Simulation summary

Compound, Case, Method, Remark, Electron affinity (EA) [eV]
SnSSe, "sheet, two layers, parallel, Se over S", rev-vdW-DF2, doubtful, 5.91